Crystal & Case & Theory & Remark & Result \\
\hline
clean Si(001)-2×1, strained by −3.0% in its plane, with its top layer of P & reaction 2 P (top layer) → P2(g) + a dimer vacancy (desorption of a group V dimer) at the two atoms of one dimer (bare P and bare P), slab model with a 2.22 nm² lateral cell & HSE06-D3(BJ)//r²SCAN+rVV10 & not checked against measurements; for the first to leave a perfect terrace; no saddle was found & energy barrier 6.66 eV \\
Si0.5Ge0.5(100)-(2×1), with one F on each dimer atom & etch step (*Si)2GeF2 → the surface without it + GeF2(g) (GeF2 leaving; once the site has reacted with 1 F2), at a site where one Ge atom starts bonded to F at 1.72, F at 1.77, Si at 2.39, Si at 2.40 Å, 1.22 nm² cell & r²SCAN+rVV10 & this method missed its lab check on barriers; one random arrangement of the alloy & reaction barrier 2.00 eV; barrier for the reverse step, starting from an intermediate 1.56 eV; overall activation energy with desorption included, taken as the largest climb from any state to a later one 2.54 eV \\